DFT results

| Formula | Symmetry | Functional | Excess of the least direct gap over the band gap by DD-r2SCANH [eV] |
|---|---|---|---|
| TlBi₃O₄Br₄ | #38 | DD-r2SCANH with spin-orbit coupling | 0.26 |
| ordered FeSe₀.₅S₁.₅ | #6 | DD-r2SCANH with spin-orbit coupling | 0.46 |
| BaThV₂O₈ | #119 | DD-r2SCANH with spin-orbit coupling | 0.09 |
| Cs₂CuScCl₆ | #225 | DD-r2SCANH with spin-orbit coupling | 0.08 |